Computed values

| Compound | Space group | Method | Magnetic moment per atom [Bohr magnetons per atom] |
|---|---|---|---|
| CaAu5 | P6/mmm | DFT-PBEsol | 0.00 |
| ThAu | Cmcm, No. 63 | DFT-r2SCAN | 0.23 |